## amorphous SiO2 surface at a coverage of 4.1 OH per nm², N atom (bonded to O and Si of the surface; accepting an H bond from O) of adsorbed atomic N, coverage 0.69 per nm²
r2SCAN ΔSCF on r2SCAN+rVV10 geometries results
remark: its lab check passed, but had no case like this; one small patch, and a learned potential made the glass; the surface is metastable, as it has a lower form; a bond of the surface opens; less sure, as electrons probably drifted into a level that the hole pulls down; about the mean of a spin-split line
binding energy Eb of the nitrogen 1s level with respect to the vacuum level of the surface without adsorbates (calibrated to one measured line): 405.67 eV

## SiH2I2 adsorbed on Si-terminated NbSi2(10-12) precovered with 9.1 Cl per nm², 1.53 nm² cell
rev-vdW-DF2 results
remark: the surface itself rearranges; the layer rearranges into a lower form than its reference; it may split as it lands; the layer has a lower arrangement that the search missed; the search may have missed a lower arrangement of the layer; may include a further rebuilding of the surface
r(I–Si) within the adsorbate: 2.45 Å
largest Si-H bond length inside the adsorbate: 1.49 Å

## NH3-assisted hydrolysis of the Si–H bond in SiF3-H in aqueous solution, 3 further explicit waters, etchant at 1 mol/L, associative path
LC-ωPBE-D3(BJ)/SMD//B3LYP-D4 results
remark: this method missed its lab check
effective activation Gibbs energy at 25 °C (maximum rise above the lowest preceding minimum, reactants included): 87.2 kJ/mol
decadic logarithm of the Eyring–Polanyi rate per bond in s⁻¹ at 25 °C with etchant at 1 mol dm⁻³: -2.5

## the reaction AlH(CH3)Cl* → AlH(CH3)* + Cl* on Al-terminated NiAl(100)
optB88-vdW//rev-vdW-DF2 results
remark: this method puts whole depositions too far uphill
ΔrE for separately adsorbed species: -0.25 eV